Calculated properties

[rev-vdW-DF2] Ag2Cu5Al5 (space group P3m1): DOS near EF (about ±0.4 eV) = 0.317 states/eV per atom